Simulation summary

At the PET-OMat-S (machine-learned potential) level, Pt2PdGa (P4/mmm) shows a volume of 15 Å³/atom.